Cleavage along a (111) plane doped with Si at Al sites in aluminum (Fm3̄m, cubic) (Si coverage 3.63 atoms nm⁻² or 1 per 4 primitive 1×1 cells, no net cell charge, cleavage through a 2.30 Å interlayer gap) was studied in PBEsol on rescaled r2SCAN geometries (remark: the same calculation in r2SCAN missed its lab check), where its change in relaxed work of separation per Si atom (bulk-to-surface segregation energy, negative if embrittling) equals -0.08 eV and its relative change in relaxed cleavage energy compared with the pristine crystal equals -2.3 %.